First-principles data

1. Zn₂Ca₆N [P2₁/c]: r2SCAN plasma frequency 2.63 eV, rms Fermi velocity 3.43 ×10⁵ m/s, resistivity times mean free path 26.4 ×10⁻¹⁶ Ω m², lowest plasma frequency 2.55 eV, highest plasma frequency 2.76 eV, resistivity times mean free path along best axis 24.6 ×10⁻¹⁶ Ω m²
2. vacancy-ordered double perovskite rubidium hexaiodopalladate: r2SCAN+rVV10 colour CIELAB (L*) 39, colour CIELAB (a*) 34, colour CIELAB (b*) -12, colour CIELAB (C*) 36